DFT results

Task: estimate the LDA result for Zr2Cu2Zn (P4/mbm).
Answer: mean density of states in a window of roughly ±0.4 eV centred on EF 0.937 states/eV per atom

Task: estimate the TM result for molybdenum replacing titanium (MoTi) (next to 8 Al and 4 Ti) in Al2InTi3 (P4/mmm, No. 123) (1 of 12 replaced).
Answer: mean density of states in a window of roughly ±0.4 eV centred on EF 0.789 states/eV per atom

Q: What does r²SCAN give for CrIr3Ru2 (Amm2)?
A: The mean density of states in a window of roughly ±0.4 eV centred on EF is 0.768 states/eV per atom and the formation energy referenced to the Amm2 phases of CrRu5 and CrIr5 is -94.87 meV atom⁻¹.

Q: What does HISS give for Fe substituting for Si in Sc5Si3 (P63/mcm) (1 in 12)?
A: The mean density of states in a window of roughly ±0.4 eV centred on EF is 0.404 states/eV per atom.

Task: estimate the r²SCAN result for bismuth replacing selenium (BiSe) (next to 3 Li, 2 Mn and 1 Sc) in Li2MnScSe4 (P2/m, No. 10) (1 of 16 replaced).
Answer: mean density of states in a window of roughly ±0.4 eV centred on EF 0.192 states/eV per atom, electron spin polarization in an energy window around EF 78.43 %, total spin magnetic moment of the cell 15.01 μ_B and largest atomic spin magnetic moment 4.170 μ_B

Task: estimate the HSE06 result for a neutral Si-on-C antisite (site 2 of 4) in Ti3Ta4SiC4 (P3m1) (48-atom cell).
Answer: mean density of states in a window of roughly ±0.4 eV centred on EF 0.383 states/eV per atom

Task: estimate the r²SCAN+rVV10 result for Mn substituting for V (site 1 of 2) in V2NbMoTe8 (Pmm2) (1 in 4) (remark: doubtful: two programs disagree under rVV10).
Answer: mean density of states in a window of roughly ±0.4 eV centred on EF 0.442 states/eV per atom, electron spin polarization in an energy window around EF 23.38 % and total spin magnetic moment of the cell 7.046 μ_B

Task: estimate the PBEsol result for a neutral magnesium-on-europium antisite defect (MgEu) in EuMg2Sb2 (P-3m1, No. 164) (cell size N_atoms = 30) (remark: doubtful).
Answer: mean density of states in a window of roughly ±0.4 eV centred on EF 1.265 states/eV per atom

Task: estimate the PBEsol result for Mn2Rh3Sb (P-3m1, No. 164).
Answer: mean density of states in a window of roughly ±0.4 eV centred on EF 0.600 states/eV per atom, electron spin polarization in an energy window around EF -8.29 % and largest atomic spin magnetic moment 3.810 μ_B

Task: estimate the PBEsol result for Ba2Sr2Ga12Al3In (I4mm) (remark: doubtful).
Answer: mean density of states in a window of roughly ±0.4 eV centred on EF 0.298 states/eV per atom

Q: What does PBEsol give for Ge2NbTa2Zr (P4mm, No. 99)?
A: The mean density of states in a window of roughly ±0.4 eV centred on EF is 0.464 states/eV per atom.

Q: What does HSE06 give for calcium replacing barium (CaBa) (site 2 of 2) in Ba3O9ScZr2 (P-3m1, No. 164) (1 of 6 replaced)?
A: The mean density of states in a window of roughly ±0.4 eV centred on EF is 0.500 states/eV per atom.

Task: estimate the r²SCAN result for Mo2WNi3P3 (Amm2).
Answer: mean density of states in a window of roughly ±0.4 eV centred on EF 0.604 states/eV per atom and formation energy referenced to the P-62m phases of WNiP and MoNiP -2.417 meV atom⁻¹

Q: What does r²SCAN+SOC give for a neutral missing zirconium atom (VZr) in CaPd9Zr2 (P4/mmm, No. 123) (cell size N_atoms = 24)?
A: The mean density of states in a window of roughly ±0.4 eV centred on EF is 0.665 states/eV per atom.

When FePd3 (Pm-3m) is measured, the ordered moment is 2.72 μB (Cu3Au type, for Fe, ordered state).
Task: estimate the r²SCAN result for L12 FePd3.
Answer: mean density of states in a window of roughly ±0.4 eV centred on EF 0.716 states/eV per atom, electron spin polarization in an energy window around EF -44.44 % and largest atomic spin magnetic moment 3.577 μ_B

Task: estimate the AM05 result for Ni2PdS4 (I41/amd, No. 141).
Answer: mean density of states in a window of roughly ±0.4 eV centred on EF 0.554 states/eV per atom

Task: estimate the r²SCAN result for a neutral missing ruthenium atom (VRu) in Al5RuTaTi (P4/mmm, No. 123) (cell size N_atoms = 32).
Answer: mean density of states in a window of roughly ±0.4 eV centred on EF 0.558 states/eV per atom

Q: What does r²SCAN give for a neutral missing nitrogen atom (Va(N)) (next to 4 Hf, 1 Ti and 1 V) in HfN4Ti2V (P4mm, No. 99) (cell size N_atoms = 32)?
A: The mean density of states in a window of roughly ±0.4 eV centred on EF is 0.555 states/eV per atom.

Q: What does SCAN+rVV10 give for a neutral missing cadmium atom (VCd) in CdPPd5 (P4/mmm, No. 123) (cell size N_atoms = 28)?
A: The mean density of states in a window of roughly ±0.4 eV centred on EF is 0.507 states/eV per atom.

Q: What does PBEsol give for a neutral platinum-on-silver antisite defect (PtAg) (next to 2 Ag and 10 Pt) in Ag3Pt13 (Amm2, No. 38) (cell size N_atoms = 32)?
A: The mean density of states in a window of roughly ±0.4 eV centred on EF is 1.290 states/eV per atom.

Task: estimate the BEEF-vdW result for Zr3NbC4 (Cmmm).
Answer: mean density of states in a window of roughly ±0.4 eV centred on EF 0.257 states/eV per atom

Task: estimate the HSE06 result for Co4Cu2PdPt (P4/mmm, No. 123).
Answer: mean density of states in a window of roughly ±0.4 eV centred on EF 0.391 states/eV per atom, electron spin polarization in an energy window around EF -49.36 % and largest atomic spin magnetic moment 2.255 μ_B

Q: What does HSE06 give for sodium replacing titanium (NaTi) (7-fold site) in Se4Ti5 (I4/m, No. 87) (x_Na = 20%) (remark: doubtful: this method may have relaxed the cell to another structure than the given one)?
A: The mean density of states in a window of roughly ±0.4 eV centred on EF is 0.465 states/eV per atom.

Q: What does HSE06 give for a neutral vanadium-on-niobium antisite defect in Mo2NbV (Fm-3m, No. 225) (cell size N_atoms = 32)?
A: The mean density of states in a window of roughly ±0.4 eV centred on EF is 0.626 states/eV per atom.

Task: estimate the HSE06 result for a neutral missing fluorine atom (VF) (site 1 of 2) in AgCsF3 (Cmmm, No. 65) (cell size N_atoms = 30).
Answer: mean density of states in a window of roughly ±0.4 eV centred on EF 0.225 states/eV per atom

Q: What does HSE06 give for a neutral indium-on-phosphorus antisite defect (InP) (site 3 of 3) in AlIn5N3P3 (P3m1, No. 156) (cell size N_atoms = 36)?
A: The mean density of states in a window of roughly ±0.4 eV centred on EF is 0.114 states/eV per atom.

Q: What does PBEsol give for a neutral missing silver atom (VAg) (14-fold site) in Ag3Mg2Sc3 (C2/m, No. 12) (cell size N_atoms = 32) (remark: doubtful: it relaxed to a cell whose proportions differ from the given one's by over 8%)?
A: The mean density of states in a window of roughly ±0.4 eV centred on EF is 0.942 states/eV per atom.

Task: estimate the PBEsol result for niobium replacing silicon (NbSi) in Cr3Si-type Mo3Si (x_Nb = 12.5%).
Answer: mean density of states in a window of roughly ±0.4 eV centred on EF 0.556 states/eV per atom

Task: estimate the HSE06 result for B2Ca3Ni7 (C2/m, No. 12).
Answer: mean density of states in a window of roughly ±0.4 eV centred on EF 0.219 states/eV per atom

Task: estimate the N12 result for Co substituting for Cu in Cu2Cr3TaS8 (P2/m) (1 in 4) (remark: not the ground state).
Answer: mean density of states in a window of roughly ±0.4 eV centred on EF 0.352 states/eV per atom, electron spin polarization in an energy window around EF 11.43 %, total spin magnetic moment of the cell 19.5 μ_B and largest atomic spin magnetic moment 2.737 μ_B

Q: What does r²SCAN+D3(BJ) give for O4TaW (Cm, No. 8) (remark: doubtful: the average over energy may be far from the value at the Fermi level itself, and can even change the other way)?
A: The mean density of states in a window of roughly ±0.4 eV centred on EF is 0.367 states/eV per atom.

Task: estimate the HSEsol result for tin replacing silicon (SnSi) in HfSiW (Pnma, No. 62) (1 of 8 replaced).
Answer: mean density of states in a window of roughly ±0.4 eV centred on EF 0.310 states/eV per atom